Calculated properties

* wurtzite GaN, complex of calcium at the gallium position and aluminum at the gallium position (CaGa–AlGa), charge +1, spin 1, about C1 symmetry, nucleus: Al with 4 N at 1.85 to 1.91 Å, part of the defect, 4.0 Å from the atom with the most spin: HSE06 (remark: the isotropic part lacks core polarization) isotropic ²⁷Al hyperfine coupling a -1.01 MHz, axial ²⁷Al hyperfine coupling b (A∥ = a + 2b) 0.19 MHz
* amorphous 2:1:3 indium-gallium-zinc oxide, O atom (bonded to 2 In and 2 Zn; 3.27 Å from the defect) at an O vacancy holding two H (charge 0; as two H on metals; the missing O was bonded to 1 Ga and 3 Zn; nearest metals Zn at 1.9 Å, Zn at 2.0 Å, Zn at 2.5 Å, Ga at 3.2 Å and Zn at 3.3 Å): LAK on r²SCAN geometries (remark: such values missed their lab check; a learned potential made the glass) quadrupole coupling C_Q of ¹⁷O 0.92 MHz
* gaseous HfC10H27N3Si, the monomer of Hf2(C6H15NSi)2(NMe2)4 (C6H15NSi has SMILES CC(C)(C)[Si](C)(C)[N-2]), derived from the crystal (space group P21/c, 2 formula units per primitive cell): rev-vdW-DF2 lowest harmonic wavenumber 0 cm-1
* AlMe2(OiPr) adsorbed on Si(111), with one CH3 on each top Si atom, associative (non-dissociative) adsorption at 0.87 nm⁻²: RPBE-D3//r²SCAN+rVV10 (remark: not checked against measurements; counts from the monomer, though the vapour can be largely dimers) adsorption energy (negative if bound) -0.46 eV
* clean Si0.5Ge0.5(001) (2 × 1), band of the symmetric Si-H stretch of SiH2 bonded to two Si (one mode per cell) at the reacting site after the step Si2H6(g) → Si2H5* + H* (at the two atoms of one dimer (bare Si and bare Si)), slab model with a cell area of 2.5 nm²: r²SCAN+rVV10 (remark: not checked against measurements; the product may have lower forms) infrared intensity (per cell, field normal to the surface) 19 km/mol
* TiO2/SnO2 superlattice (anatase structure, (001) orientation), (m, n) = (5, 1) cation layers, stress σ = 0, space group I-4m2: DD-PBE0 on r²SCAN+rVV10 geometries (remark: not checked against measurements) calculated band gap 3.53 eV
* V_O–F complex near the m-HfO2(001)/a-SiO2 interface, at a depth of 0.7 Å in monoclinic HfO2 from interface 1: HISS (remark: one site in one model; a metastable level in HSE06; its rebonding leaves an atom further out short of a bond; the same calculation in HSE06 missed its lab check) transition level above valence band of monoclinic HfO2 (+1/0) 5.74 eV, transition level above valence band of monoclinic HfO2 (0/-1) 5.40 eV
* the reaction Mo(CH2CHCH2)Cp(CO)2* → Mo(CH2CHCH2)Cp(CO)* + CO* on Mo(321) precovered with 10.8 H per nm², 1.67 nm² cell: harmonic transition-state theory on RPBE//rev-vdW-DF2 (remark: an adsorbate's ring lies on the surface, and has nearly left its metal; the saddle has no imaginary mode on a rigid slab; may be too fast, as any rise to the separated fragments isn't counted; the reactant is unbound in this method, so this means little) log10 of the forward rate constant in s⁻¹ (200 °C) 13.0, log10 of the forward rate constant in s⁻¹ (300 °C) 13.1, log10 of the forward rate constant in s⁻¹ (400 °C) 13.1
* amorphous InGaZnO4 of low density (4.75 g/cm³), O atom (neighbours Ga at 1.83 Å (which has 4 O), Zn at 1.96 Å (4 O), In at 2.18 Å (3 O); 3.1 Å from the defect) at an O vacancy holding one H (charge 0; as H on metal; the missing O was bonded to 2 In and 1 Zn; nearest metals In at 2.1 Å, Zn at 2.5 Å, In at 2.5 Å, Zn at 2.6 Å and Zn at 3.7 Å): HSE06 on r²SCAN geometries (remark: a learned potential made the glass; this form is never the stable one in HSE06) net s spin on the atom (in its PAW sphere) 0.009 electrons, net p spin on the atom (in its PAW sphere) 0.062 electrons
* rock-salt PbSe, tin at the selenium position (SnSe): HSE06 distance from the Sn atom to its nearest neighbour, Se (charge +4) 2.69 Å, displacement of the Sn atom from the lattice site (charge +4) 2.17 Å
* amorphous ternary oxide containing gallium and zinc in a mole ratio of 1 to 5, O atom (bonded to 1 Ga and 3 Zn; 3.74 Å from the defect) at an O vacancy (charge 0; the missing O was bonded to 2 Ga and 1 Zn; nearest metals Ga at 1.5 Å, Ga at 1.5 Å, Zn at 2.1 Å, Zn at 3.0 Å and Zn at 3.4 Å): LAK on r²SCAN geometries (remark: such values missed their lab check; a learned potential made the glass; the sign means little, as η is near 1) quadrupole coupling C_Q of ¹⁷O -2.17 MHz
* one Y atom on free-standing monolayer 1T-SnS2 with two S vacancies, one in each face and as close as they can be: HSE06+rVV10 on r²SCAN+rVV10 geometries (remark: the same calculation in r2SCAN+rVV10 missed its lab check; a lower state that displaces an atom of the sheet isn't counted) binding energy (at its deepest site, against the free atom, positive if bound) 6.61 eV, energy relative to an adatom on the pristine sheet (at its deepest site) -0.76 eV
* wurtzite ZnO with Be on 25% of the cation sites, (0001) film at -1% biaxial strain, one quasi-random Zn36Be12O48 cell, uniform polarization reversal through the layered hexagonal structure: r2SCAN (remark: not checked against measurements) switching barrier 250.2 meV per formula unit, energy of the reversed state relative to the start, with the dopants left in place -3.2 meV per formula unit, spontaneous polarization (half the charge switched along c) 95.9 μC/cm²
* SiMe3(NMe2) adsorbed on AlN(0001), with three F for every four top Al atoms, associative (non-dissociative) adsorption at 1.00 nm⁻²: ωB97M-V//r²SCAN+rVV10 (remark: not checked against measurements; the slab has an unscreened polarization field; a bond of the surface opens) adsorption energy (negative if bound) -2.29 eV
* Al3Ti (#139), free-standing (001) slab, 3.21 nm thick,, tI8 D0₂₂ lattice, 15 layers thick, both surfaces Al-terminated: RPBE on rescaled r²SCAN geometries (remark: not checked against measurements) excess energy over the bulk crystal (0 K, surplus atoms referred to Al metal) 0.071 eV/atom, excess energy per nominal surface area (0 K, surplus atoms referred to Al metal) 1.15 J/m²
* aqueous oxidation of the Si-Si bond of SiH2(NH2)-SiH3 (a cluster model of silicon-rich nitride) by HO2⁻, 3 additional explicit water molecules, 1 M etchant, stepwise oxidation: ωB97M-V/SMD//B3LYP-D4 (remark: this method missed its lab check) Gibbs energy of the product complex relative to the separated reactants (25 °C) -531.1 kJ/mol